Calculated properties

compound; space group; case; theory; result
Ca3SiP4; Pnma, No. 62; -; DFT-r2SCAN; ΔH_f -1.00 eV per atom
Ca3Pd4Si2; C2/m, No. 12; -; DFT-r2SCAN; DOS(E_F) 0.45 per eV per atom
BiIn2GaS6; P2_1/m, No. 11; -; DFT-HSE06; calculated energy gap 2.72 eV
U2Ti3Si4; P21/c; -; DFT-r2SCAN; "modulus of rigidity (G) 75.7 GPa; E 182 GPa; Poisson's ratio 0.20; theoretical density 7.64 g cm⁻³; bulk modulus −V(∂P/∂V) 98.9 GPa; A_U 0.18"
Sr2Pd4CuSb3; P-4m2, No. 115; -; DFT-r2SCAN; "unscreened free-electron (Drude) plasma energy 4.21 eV; smallest principal value of unscreened ħω_p 3.45 eV; lowest plasmon frequency 12.56 eV; LSPR quality factor −ε′/ε″ (λ = 633 nm) 0.26; solar energy absorption of an opaque layer 45 %; VLT (10 nm film) 43 %"
SrPdAg3; P21/m; -; DFT-r2SCAN; "small-sphere absorption in water over the 400–700 nm range 31 μm²/μm³; small-sphere absorption in water over the 700–1350 nm range 4.9 μm²/μm³"
ScTiNiIr; F-43m, No. 216; 193Ir Mössbauer parameters; DFT-r2SCAN; Ir isomer shift δ (vs. Ir metal) 2.32 mm/s
KTe2O6; C2/m, No. 12; -; DFT-r2SCAN; "average QTAIM atomic volume of K 21.5 Å³; average QTAIM atomic volume of Te 10.0 Å³; average QTAIM atomic volume of O 14.9 Å³"
KCeBr5; C2/c; -; r²SCAN+rVV10 shifted to the HSE06 gap; "refractive index (589 nm, 8° from c) 2.09; n_b(589 nm) 2.26; refractive index at 589 nm for light polarized almost perpendicular to the bc plane 2.31"
Rb2IrBr2F4; I4/mmm, No. 139; 193Ir Mössbauer parameters; DFT-r2SCAN; Ir isomer shift δ (vs. Ir metal) -1.19 mm/s
Mo9Se11; P6_3/m, No. 176; -; DFT-r2SCAN; "Mo 4d PDOS per atom integrated over occupied states 5.1; DOS-weighted average of E − E_F over occupied Mo 4d states -2.37 eV; Se 4p PDOS per atom integrated over occupied states 4.3; DOS-weighted average of E − E_F over occupied Se 4p states -3.03 eV"
Ti3Ta2MoB4; Amm2; -; DFT-r2SCAN; "Ti 3d partial density of states at the Fermi level per eV per Ti atom 0.94; Ta 5d partial density of states at the Fermi level per eV per Ta atom 0.57; Mo 4d partial density of states at the Fermi level per eV per Mo atom 0.44; B 2p partial density of states at the Fermi level per eV per B atom 0.11"
CuCdSnO4; Imma; -; r²SCAN shifted to the HSE06 gap; "calculated absorption edge offset above E_g 0.60 eV; lowest photon energy with direct absorption coefficient α_dir ≥ 10 μm⁻¹ 3.35 eV; optical absorption coefficient for vertical transitions at a wavelength of 589 nm 0.00 per μm; theoretical maximum power conversion efficiency of a 0.5 μm thick solar cell from direct absorption 4.1 %"
C22H17As; P2_1, No. 4; -; r²SCAN+rVV10; calculated energy gap 2.01 eV
CuMoC2O4NH5; P-1, No. 2; -; r²SCAN shifted to the HSE06 gap; "refractive index at 589 nm for light polarized almost perpendicular to the bc plane 1.78; 589 nm refractive index along an indicatrix axis inclined at 13° to b 1.87; refractive index (589 nm, 5° from c) 1.94"
LiTaO3; Cmcm; -; DFT-r2SCAN; "density of states effective mass for electrons 1.0 mₑ; effective DOS N_c (T = 300 K) 2.6e+19 cm^-3; gap to the next-higher conduction band 0.24 eV; hole eff. mass 2.3 mₑ; hole density-of-states effective mass 4.4 mₑ; N_V (300 K) 2.3e+20 cm^-3"
Rh3In2Se2; R-3m, No. 166; -; DFT-r2SCAN; "λ at the reflectance dip 430 nm; dip reflectance 38 %"
CeIr3B2; P6/mmm, No. 191; -; DFT-r2SCAN; "elastic tensor component C11 450 GPa; elastic tensor component C12 110 GPa; elastic tensor component C13 221 GPa; elastic tensor component C33 329 GPa; elastic tensor component C44 144 GPa"
Li2GeO3; C2/m, No. 12; -; DFT-r2SCAN; ΔE(VB1–VB2) 0.06 eV
La2Cu2Al; Immm, No. 71; -; DFT-r2SCAN; "unscreened free-electron (Drude) plasma energy 3.78 eV; smallest principal value of unscreened ħω_p 3.22 eV; lowest plasmon frequency 11.92 eV; LSPR quality factor −ε′/ε″ (λ = 633 nm) 0.41; solar energy absorption of an opaque layer 36 %; VLT (10 nm film) 25 %"
Na3Sr3AlP4; P6_3mc, No. 186; -; r²SCAN+rVV10; "average QTAIM atomic volume of Na 11.3 Å³; average QTAIM atomic volume of Sr 19.9 Å³; average QTAIM atomic volume of Al 6.5 Å³; average QTAIM atomic volume of P 44.5 Å³"
Ca6Br5Cl7; Amm2, No. 38; -; r²SCAN+rVV10; "electron effective mass m_e* along the a direction 0.62 mₑ; electron effective mass along c 0.75 mₑ; m_e* along b 1.5 mₑ"
PuNbO6; R-3, No. 148; -; r²SCAN+U; "average QTAIM atomic volume of Pu 13.1 Å³; average QTAIM atomic volume of Nb 9.0 Å³; average QTAIM atomic volume of O 15.2 Å³"
Zr2AuAl2; C2/m, No. 12; -; DFT-r2SCAN; "Re(ε) at 633 nm -1.9; imaginary part of the dielectric function at 633 nm 17"